Calculated properties

[DFT-r2SCAN] trigonal N1 Nb2 [P-31m, no. 162], Co replacing Nb (Co_{Nb}): partial charge on cobalt from Bader analysis = 0.21 e, Co magnetic moment = 1.85 μB, relaxation volume = -3.8 Å^3, nearest Co–N separation = 2.08 angstrom
[r2SCAN on r2SCAN+rVV10 geometries] pristine CoSi2(111) terminated by a complete Si–Co–Si triple layer, Co atom (bonded to 3 C and N, and to Si of the surface) of intact adsorbed Co(CO)3(NO), adsorbate coverage of 0.91 per nm² (remark: at best metastable, as a reacted form is lower): ground-state QTAIM charge of Co = 0.53 e, Bader charge on core-ionised Co, counting the hole's positive charge = 0.41 e, Bader electrons gained by the adsorbate upon core-hole creation (overestimates the charge transfer) = 0.83
[r2SCAN on r2SCAN+rVV10 geometries] bare Co(0001) slab, surface Co atom (bonded to 9 Co, and to S of the adsorbate; 0.1 Å above the adsorbate-free surface's top heavy atom; one of 2 alike) beside intact adsorbed MeSH, adsorbate coverage of 1.19 per nm² (remark: at best metastable, as a reacted form is lower): ground-state QTAIM charge of Co = 0.04 e, Bader charge on core-ionised Co, counting the hole's positive charge = -0.05 e, ground-state local spin moment of Co = 1.65 μB, spin moment on the cobalt atom in the core-hole final state = 0.43 μB
[DFT-r2SCAN] TiSi2 [Fddd], Co migration by the vacancy mechanism, on Ti's site, paired with a vacancy of Ti, axes a < b < c (remark: a structure wasn't relaxed in its final electronic state): QTAIM charge of Co in the ground-state configuration = -0.21 e, local magnetic moment on Co in the most stable configuration = 0.0 μB, ground-state relaxation volume = -12.0 Å^3, minimum Co-Si distance in the ground state = 2.43 angstrom
[DFT-r2SCAN] W [Pm-3n], Co migration by the vacancy mechanism, on W's site, paired with a vacancy of W: Bader charge on Co at the saddle point = -0.24 e, m_Co at the TS = 1.53 μB, saddle-point relaxation volume = -10.6 Å^3, minimum Co-W distance at the transition state = 2.46 angstrom
[r2SCAN on r2SCAN+rVV10 geometries] amorphous Al2O3 surface at a coverage of 7.2 OH per nm², Co atom (bonded to 7 C) of intact adsorbed CoCp(CO)2, adsorbate coverage of 0.90 per nm² (remark: one small patch, and a learned potential made the glass; the surface is metastable, as it has a lower form): ground-state QTAIM charge of Co = 0.56 e, Bader charge on core-ionised Co, counting the hole's positive charge = 0.47 e, Bader electrons gained by the adsorbate upon core-hole creation (overestimates the charge transfer) = 0.09